Computed values

## orthorhombic (Pca2_1) Hf₀.₅Zr₀.₅O₂(001) ferroelectric capacitor with Ti-terminated TiN(111) electrodes at zero bias, 8 cation planes thick, ordered alloy, at +1% biaxial strain, rock-salt TiN strained to fit the film, abrupt single-domain model, polarization counted from cubic fluorite, at the interface that the polarization points away from
r²SCAN+rVV10 results
remark: not checked against measurements
2D density of O(film)···Ti(electrode) close contacts: 22.3 per nm²
shortest distance from a film oxygen atom to an electrode titanium atom: 2.08 Å
mean contact distance between the film's oxygen and the electrode's titanium atoms: 2.16 Å
2D density of Zr(film)···Ti(electrode) close contacts: 12.4 per nm²
shortest distance from a film zirconium atom to an electrode titanium atom: 2.89 Å
mean contact distance between the film's zirconium and the electrode's titanium atoms: 3.39 Å